First-principles data

With r2SCAN, we obtain for ordered Mg₀.₅Hg₀.₂₅Zn₀.₂₅O (#123) a volume of 11.2 Å^3/atom.